Calculated properties

[HSE] Rb4HCl3 in Pm-3m (remark: doubtful: it includes the strain energy of another functional's geometry): energy of mixing from RbCl and RbH in the Fm-3m structure = 15.67 meV/atom